Computed values

Cs3Rb2CuBiSb in R3m, #160
functional: GLLB-SC
effective mass of electrons: 0.22 mₑ

Rb5CuO2Te in P4/mmm, #123
functional: r2SCAN
effective mass of electrons: 0.61 mₑ

C12H4N2Te2 in P-1, #2
functional: vdW-DF-cx
effective mass of electrons: 2.37 mₑ

MgCd2Hg2Te5 in Imm2, #44
functional: AK13
effective mass of electrons: 0.15 mₑ

CdHfSi2O7 in C2, #5
functional: PBEsol
effective mass of electrons: 0.47 mₑ

Sr2HfSe4 in I4/mmm, #139
functional: r2SCAN
remark: doubtful
effective mass of electrons: 0.23 mₑ

Pb4ZnS5 in I4, #79, cell parameters taken from Pb4CdS5
functional: PBEsol
effective mass of electrons: 0.25 mₑ

CaGa4O7 in C2/c, #15
functional: PBEsol
effective mass of electrons: 0.35 mₑ